HSE run on m-hafnium oxide, zirconium–hydrogen defect pair (Zr_Hf–H_i), charge 0, spin 1/2, about C1 symmetry, nucleus: Hf with 7 O at 2.05 to 2.25 Å, 3.53 Å from the atom with the most spin (remark: hardly checked against measurements for such a metal; this charge is never the stable one; the isotropic part lacks core polarization) finished: hafnium-177 hyperfine interaction tensor eigenvalue closest to zero = 10.9 MHz, ¹⁷⁷Hf principal hyperfine coupling constant (middle by magnitude) = 11.8 MHz, ¹⁷⁷Hf principal hyperfine coupling constant (largest in magnitude) = 12.1 MHz
HSE run on HZO [Pc, #7], scandium–tungsten defect pair (Sc_Hf–W_Hf), polar orthorhombic phase, Hf and Zr in alternate (001) planes, charge 0, spin 1/2, about C1 symmetry, nucleus: Hf with 7 O at 2.03 to 2.26 Å, 3.8 Å from the atom with the most spin (remark: hardly checked against measurements for such a metal; the isotropic part lacks core polarization) finished: hafnium-177 hyperfine interaction tensor eigenvalue closest to zero = 2.57 MHz, ¹⁷⁷Hf principal hyperfine coupling constant (middle by magnitude) = 2.70 MHz, ¹⁷⁷Hf principal hyperfine coupling constant (largest in magnitude) = 3.54 MHz
HSE run on zircon-type hafnium silicate, aluminum–vacancy defect pair (Al_Si–V_O), charge 0, spin 1/2, about Cs symmetry, nucleus: Hf with 7 O at 2.06 to 2.21 Å, 3.05 Å from the atom with the most spin (remark: the isotropic part lacks core polarization) finished: hafnium-177 hyperfine interaction tensor eigenvalue closest to zero = 5.26 MHz, ¹⁷⁷Hf principal hyperfine coupling constant (middle by magnitude) = 6.83 MHz, ¹⁷⁷Hf principal hyperfine coupling constant (largest in magnitude) = 19.4 MHz
HSE run on beta-Ga2O3 [C2/m], Hf on Ga's site next to Mg on Ga's site, charge +1, spin 1/2, on the Ga site with 6 O at a mean 2.00 Å and the Ga site with 6 O at a mean 2.00 Å, about C1 symmetry, nucleus: Hf with 6 O at 1.97 to 2.18 Å, part of the defect, 4.8 Å from the atom with the most spin (remark: the isotropic part lacks core polarization) finished: hafnium-177 hyperfine interaction tensor eigenvalue closest to zero = -0.03 MHz, ¹⁷⁷Hf principal hyperfine coupling constant (middle by magnitude) = -0.10 MHz, ¹⁷⁷Hf principal hyperfine coupling constant (largest in magnitude) = -0.11 MHz
HSE run on beta-silicon nitride, germanium–hafnium defect pair (Ge_Si–Hf_Si), charge -1, spin 1/2, about C1 symmetry, nucleus: Hf with 5 N at 2.00 to 2.66 Å, part of the defect and with the most spin (remark: hardly checked against measurements for such a metal; this charge is never the stable one; the orbital term is left out, and may be large; the isotropic part lacks core polarization) finished: hafnium-177 hyperfine interaction tensor eigenvalue closest to zero = 19.3 MHz, ¹⁷⁷Hf principal hyperfine coupling constant (middle by magnitude) = 20.9 MHz, ¹⁷⁷Hf principal hyperfine coupling constant (largest in magnitude) = 68.1 MHz